{"compound": "PbCs2Cl2F4", "space_group": "I4/mmm", "method": "r2SCAN+rVV10", "density [g cm⁻³]": 4.91, "cohesive energy per atom [eV per atom]": 3.54}